Computed values

We ran r2SCAN ΔSCF on r2SCAN+rVV10 geometries on an F atom (in F4W; bonded to W, and to Al of the surface; one of 3 alike) of the adsorbed product of the step WF5* → WF4* + F* (earlier: WF6 dissociates at its bond to F) on clean Al(111) surface (0.91 nm⁻² coverage) (remark: its lab check passed, but had no case like this; not fully relaxed in its magnetic state; may be in another magnetic state; the product may have lower forms) and found that its F 1s core-level binding energy (CLBE, Fermi-level reference, aligned to one measured peak) is 685.43 eV.
When an F atom (bonded to C; one of 3 alike) of intact adsorbed hexafluorobutadiene on clean W(110) surface (0.88 nm⁻² coverage) is calculated with RPBE ΔSCF on r2SCAN+rVV10 geometries (remark: its lab check passed, but had no case like this; at best metastable, as a reacted form is lower), the F 1s core-level binding energy (CLBE, Fermi-level reference, aligned to one measured peak) is 685.87 eV.
We ran HSE06 ΔSCF on r2SCAN+rVV10 geometries on a surface F atom (bonded to Hf; 1.8 Å below the adsorbate-free surface's top heavy atom) beside intact adsorbed EtSH on a-HfO₂ (6.7 F/nm²) (0.84 nm⁻² coverage) (remark: its lab check passed, but had no case like this; one small patch, and a learned potential made the glass; the surface is metastable, as it has a lower form) and found that its binding energy Eb of the fluorine 1s level with respect to the vacuum level of the surface without adsorbates (calibrated to one measured line) is 690.23 eV.
When an F atom (in F6Mo; bonded to Mo; one of 3 alike) of reacted MoF6 (turned into F6MoO (with O from the slab, on Zn)) on hydroxylated wurtzite ZnO(10-10) with 3.0 on-top OH, 3.0 μ-OH and 3.0 H₂O per square nanometre (0.75 nm⁻² coverage) is calculated with r2SCAN ΔSCF on r2SCAN+rVV10 geometries (remark: its lab check passed, but had no case like this; other products may be lower), the binding energy Eb of the fluorine 1s level with respect to the vacuum level of the surface without adsorbates (calibrated to one measured line) is 689.22 eV.
When a surface F atom (bonded to Al, and to Zr of the adsorbate; 0.1 Å below the adsorbate-free surface's top heavy atom; one of 2 alike) beside intact adsorbed ZrCl4 on (0001) surface of AlN with three fluorine atoms for every four outermost aluminum atoms (1.00 nm⁻² coverage) is calculated with r2SCAN ΔSCF on r2SCAN+rVV10 geometries (remark: its lab check passed, but had no case like this; the slab has an unscreened polarization field; the slab's own field lowers the top's lines by roughly 0.55 eV against the substrate's; a bond of the surface opens), the binding energy Eb of the fluorine 1s level with respect to the vacuum level of the surface without adsorbates (calibrated to one measured line) is 692.40 eV.
When an F atom (in C4F5; bonded to C; F-C 1.36 Å) of reacted octafluorocyclobutane (split into C4F5 (on N and Si) and 3 × F (on Si)) on bare β-Si3N4(0001) (coverage 0.67 per nm²) is calculated with HSE06 ΔSCF on r2SCAN+rVV10 geometries (remark: its lab check passed, but had no case like this; the surface is metastable, as it has a lower form; other products may be lower), the binding energy Eb of the fluorine 1s level with respect to the vacuum level of the surface without adsorbates (calibrated to one measured line) is 692.30 eV.
When an F atom (in F5W; bonded to W, and to In of the surface; one of 2 alike) of the adsorbed product of the step O-H* + WF6 → O-WF5* + HF on hydroxylated bixbyite In2O3(111), with 3.4 bridging OH per nm² (coverage 0.56 per nm²) is calculated with PBEsol ΔSCF on r2SCAN+rVV10 geometries (remark: its lab check passed, but had no case like this; the product may have lower forms), the binding energy Eb of the fluorine 1s level with respect to the vacuum level of the surface without adsorbates (calibrated to one measured line) is 690.29 eV.